Computed values

| compound | space group | system | method | remark | result |
|---|---|---|---|---|---|
| gaseous FeBr(CO)2 | - | name: bromodicarbonyliron | ωB97X-D3(BJ) | a ground state's spin is unsure | Fe-Br distance 2.305 Å; Fe-C distance (center to ligand) 1.945 Å; Br-Fe-C angle 124 degrees; C-Fe-C angle 112 degrees |
| an isolated pair of neutral Sc and Ni atoms | - | lowest electronic state found | scalar-relativistic r2SCAN | - | highest occupied orbital energy (1.1 Å apart) -3.02 eV; highest occupied orbital energy (1.2 Å apart) -2.99 eV; highest occupied orbital energy (1.3 Å apart) -2.93 eV; highest occupied orbital energy (1.4 Å apart) -3.28 eV; highest occupied orbital energy (1.5 Å apart) -3.33 eV; highest occupied orbital energy (1.6 Å apart) -3.37 eV |
| *Al(CH3)Cl → *Al(CH3) + *Cl on Al3Ti(110) (Al-terminated) | - | - | RPBE//rev-vdW-DF2 | - | activation barrier from the adsorbed reactant 0.21 eV |
| CuCl2(001) | - | reaction CuH* + Cl* + H2(g) → CuH2* + HCl(g) at a top Cu atom (originally bonded to 4 Cl), 1.67 nm² cell | rev-vdW-DF2//r2SCAN+rVV10 | not checked against measurements; a lower magnetic state may exist; a state may be metastable; an electron also moves, which the equation doesn't show; electrons also move or pair; includes a rearrangement of the surface; its electronic state is in doubt | reaction energy of the ligand's uptake 0.23 eV |
| gas-phase dissociation InH3(NHMe2)⁻ (in loosely held pieces) → InH2(NHMe2) + H⁻ | - | - | ωB97M-V//ωB97X-D3(BJ) | not checked against measurements; the ion is at best metastable; a dipole-bound anion wouldn't show in this basis | dissociation energy at 0 K 2.34 eV |
| gaseous NiH(CH2CHCH2) | - | - | r2SCAN-D4//ωB97X-D3(BJ) | - | energy of the triplet relative to the singlet 45.0 kJ/mol |
| a-InGaZnO (In:Ga:Zn = 2:2:1) | - | Ga atom (neighbours O at 1.88, 1.88, 1.95, 1.99 and 2.02 Å; nearest metal Ga at 3.03 Å), quenched structure 7, no defects | r2SCAN ΔSCF | not checked against measurements; a learned potential made the glass | core-level Ga 2p binding-energy shift (relative to its element's mean in the defect-free film) -0.21 eV |
| Al(C2H5)2F(ads) → Al(C2H5)F(ads) + C2H5(ads) on Al3Ta(110) with Al termination | - | - | harmonic transition-state theory on optB88-vdW//rev-vdW-DF2 | the same calculation in rev-vdW-DF2 missed its lab check on barriers | log10 of the forward rate constant in s⁻¹ (200 °C) 11.6; log10 of the forward rate constant in s⁻¹ (300 °C) 12.1; log10 of the forward rate constant in s⁻¹ (400 °C) 12.4; log10 of the backward rate constant in s⁻¹ (300 °C, per site at unit coverages) 13.1; log10 of the reaction probability per collision from the gas (300 °C) 0.0 |
| 4H-CSi | - | Fe_i center, 4H polytype, charge 0, spin 1, about C3v symmetry, nucleus: Si with 4 C at 1.84 to 1.88 Å, 3.67 Å from the atom with the most spin | r2SCAN on HSE06 geometries | the isotropic part lacks core polarization | isotropic ²⁹Si hyperfine coupling a 9.48 MHz; axial ²⁹Si hyperfine coupling b (A∥ = a + 2b) -0.01 MHz |
| Nb(110) with 0.8 Br per nm² on its terrace | - | etch step *Nb + *Br → NbBr(g) (the Nb is an adatom, and takes Br from the terrace), 1.23 nm² cell | transition-state theory on RPBE//r2SCAN+rVV10 | not checked against measurements; its electronic state is in doubt; the products lie above the transition state; the saddle may be that of another motion | log10 of the rate constant of crossing the barrier in s⁻¹ (25 °C) 6.4; log10 of the rate constant of crossing the barrier in s⁻¹ (250 °C) 9.0; log10 of the rate constant of crossing the barrier in s⁻¹ (600 °C) 10.4 |
| lanthanum replacing hafnium paired with a vacancy of oxygen at the 180-degree domain wall on (100) in polar orthorhombic (Pca21) HfO2 | - | X2^- mode keeps its sign across the DW, polar layers unshifted, q = +1, pair at (0.5, 0, 0.5) and (0.25, -0.25, 0.25) in the nonpolar reference cell, O_3c site, 1 pair/51 Å² of DW | r2SCAN on r2SCAN+rVV10 geometries | not checked against measurements; the defect changes its form as the wall passes; a layer can be half reversed, so the wall's places are only nominal; the wall slides freely from some places; the fixed cell favours places midway through a step; uncorrected for its images' field, which can attract the wall | binding energy to the wall (positive if they attract) 0.320 eV |
| a-InGaZnO (In:Ga:Zn = 1:1:2) | - | O atom (neighbours Ga at 1.83 Å (which has 4 O), Zn at 1.91 Å (4 O), Zn at 1.94 Å (4 O), Zn at 2.50 Å (5 O)), quench 1, defect-free, rearranged to lower energy, 1 eV broadening, energies calibrated to expt. ZnO peak | LAK with a full core hole on r2SCAN geometries | not checked against measurements; a learned potential made the glass | peak cross-section of the O K-edge absorption (1st of 3 peaks) 1.03 Mb; peak cross-section of the O K-edge absorption (2nd of 3 peaks) 1.02 Mb; peak cross-section of the O K-edge absorption (3rd of 3 peaks) 0.38 Mb |
| vapor-phase conversion of NbF5 to Nb(N(CH3)2)F4 by protonolysis with HN(CH3)2 (byproduct HF) | - | - | transition-state theory with Eckart tunneling on ωB97M-V//ωB97X-D3(BJ) | this method missed its lab check on rates; the pair may be trapped as a complex | log10 of the reaction probability per collision (100 °C, high-pressure limit) -10.1; log10 of the reaction probability per collision (200 °C, high-pressure limit) -8.9; log10 of the reaction probability per collision (300 °C, high-pressure limit) -8.0; log10 of the reaction probability per collision (400 °C, high-pressure limit) -7.4 |
| MgO | Fm-3m | Cl on O's site, charge +1, no free-carrier scattering, 1e20 defects/cm³ | r2SCAN + T-matrix and Boltzmann transport | this method missed its lab check on dopants that give free carriers; the defect's scattering is probably a little low | mean phonon-defect scattering rate from the force-constant change alone (2 THz) 0.086 ns⁻¹; mean phonon-defect scattering rate from the force-constant change alone (3 THz) 0.60 ns⁻¹; mean phonon-defect scattering rate from the force-constant change alone (4 THz) 2.5 ns⁻¹; mean phonon-defect scattering rate from the force-constant change alone (6 THz) 26 ns⁻¹; mean phonon-defect scattering rate from the force-constant change alone (8 THz) 180 ns⁻¹; mean phonon-defect scattering rate from the force-constant change alone (12 THz) 200 ns⁻¹ |
| Ti(C6H6)2 on the Si-terminated (111) surface of C54-phase TiSi2 | - | - | r2SCAN+rVV10//rev-vdW-DF2 | the same calculation in rev-vdW-DF2 missed its lab check on binding energies | harmonic free energy of adsorption at 10 Pa (200 °C) 0.21 eV; harmonic free energy of adsorption at 10 Pa (300 °C) 0.48 eV; harmonic free energy of adsorption at 10 Pa (400 °C) 0.74 eV |
| Zr5Al4 | P63/mcm | r2SCAN structure | r2SCAN with spin–orbit coupling + Boltzmann transport with a constant mean free path | the same calculation in r2SCAN missed its lab check; so anisotropic that a polycrystal's value can lie far from the mean | apparent carrier density from the size of the mean Hall coefficient at 295 K 1.77 ×10²² cm⁻³; Hall mobility at 295 K per nm of mean free path 1.78 cm²/(V s) |